DFT results

Sn4S3Se [Pm], sheet, 1 layer by DFT (LDA) (remark: doubtful) → electron affinity 3.72 eV